Na₃La₃Sn₂S₈ (R3m, No. 160) | HSE | computed least direct gap: 1.33 eV
Ca₃SbN (R3̄m, No. 166) | HSE | computed least direct gap: 1.85 eV | computed band gap with spin-orbit coupling: 1.75 eV
Rb3TaO4 (Pnma) | r2SCAN+rVV10 | computed least direct gap: 3.72 eV
Li₃B₅O₉ (P2₁, No. 4) | HSE | computed least direct gap: 10.17 eV